Computed values

Compound & Space group & System & Method & Remark & Result \\
\hline
ZrRuSb(110) & F$\bar{4}$3m & film thickness 6.6 Å & r2SCAN+SOC & doubtful: it includes the strain energy of another functional's geometry & surface energy 1.50 J/m² \\
V$_2$Rh$_3$(110) & Immm & film thickness 6.5 Å & r2SCAN+SOC & - & work function 4.83 eV \\
SrAl$_2$Ge$_2$O$_8$ & P$\bar{3}$ & - & r2SCAN+D3(BJ)-ATM & doubtful & hole mass (harmonic mean over directions) 5.816 m_e \\
C15 TaV$_2$ & - & antimony dopant on a vanadium site ($\mathrm{Sb_{V}}$), 1 out of 16 & HISS & - & density of states within about 0.4 eV of the Fermi level 0.459 states/eV per atom \\
RuBiPb & Fdd2 & - & SOGGA & - & density of states within about 0.4 eV of the Fermi level 0.706 states/eV per atom \\
Rh$_5$Ni$_4$ & I4/mmm & - & HISS & - & computed band gap 0.00 eV \\
YTlGeBr6 & P312 & (11-20) surface, 3.6 Å film & HSE & doubtful: the cell's symmetry or starting geometry may have kept it from a lower structure & computed band gap 3.56 eV \\
L12 Pt$_3$Al & - & - & EAM (force field) & - & shear modulus (Hill average) 60.84 GPa; Young's modulus (Hill average) 168.6 GPa; elastic constant C11 304.4 GPa; elastic constant C12 215.6 GPa; elastic constant C44 75.15 GPa; Poisson's ratio (Hill average) 0.385 \\